According to LDA (VWN), a sheet of WS2 (P63/mmc) (3 layers) has an electron effective mass of 0.55 m₀. According to PBEsol, SnSi2S2O4 (P1) has an electron effective mass of 0.51 m₀. At the PBEsol+D3(BJ) level, Ga2In2Se3Te (Pm, monoclinic) (remark: doubtful: the gap is so narrow that the bands may be inverted) shows an electron effective mass of 0.06 m₀. According to PBE, YScTaNbO8 (P2) (remark: doubtful) has an electron effective mass of 2.59 m₀. At the mBJ level, SnSi5C6 (Cm) shows an electron effective mass of 0.32 m₀. At the r2SCAN level, ZrHfCa2S6 (Pmc21, orthorhombic) shows an electron effective mass of 0.52 m₀. According to PBE, HgCdCs2F6 (Fm-3m, cubic) has an electron effective mass of 0.40 m₀. At the r2SCAN+D3(BJ) level, a 2D sheet of ZnSn5O6 (Pm, monoclinic) (N = 2 layers) shows an electron effective mass of 0.63 m₀. According to PBEsol, CdZn3Mg2O6 (Cm, monoclinic) has an electron effective mass of 0.21 m₀. According to PW91, GaBAl2N4 (Pm, monoclinic) has an electron effective mass of 0.35 m₀. According to PBE+D3(BJ), Cs2SnCl6 (I4/mmm) has an electron effective mass of 0.56 m₀. According to PBEsol, Mg2GeSiN4 (Pc, monoclinic) has an electron effective mass of 0.30 m₀. At the r2SCAN+D3(BJ) level, Sb4S3Te3 (P21/m, monoclinic) shows an electron effective mass of 0.23 m₀. At the rev-vdW-DF2 level, Sn2Ge2SSe3 (Pm, monoclinic) shows an electron effective mass of 0.22 m₀. According to PBEsol, a 2D sheet of MoW2Te3SSe2 (remark: doubtful) has an electron effective mass of 0.52 m₀. According to PBEsol, Al2Ga2SiO8 (C2/m, monoclinic) has an electron effective mass of 0.36 m₀. At the PBE+D3(BJ) level, epsilon-GaSe shows an electron effective mass of 0.11 m₀. As measured, GaSe (hexagonal, P63/mmc) has an electron mass of 1.6 m_e (along c). At the PBEsol level, AlScO3 (Imma, orthorhombic) shows an electron effective mass of 1.65 m₀. According to r2SCAN, MgP2O6 (C2/m) has an electron effective mass of 0.47 m₀. According to PBE, M'-type TaLuO4 has an electron effective mass of 2.03 m₀. According to PBEsol, Cr2Li3NaO8 (C2/m, monoclinic) (remark: doubtful) has an electron effective mass of 4.41 m₀. At the PBE+D3 level, CuAlNCl (P3m1) shows an electron effective mass of 0.37 m₀. At the LDA level, Sn2AuCoHf2 (R3m, rhombohedral) shows an electron effective mass of 1.05 m₀. At the PBE+D3(BJ) level, a 2D sheet of 3R-MoSe2 (R3m, rhombohedral) (thickness 1 layer) (remark: doubtful) shows an electron effective mass of 0.57 m₀.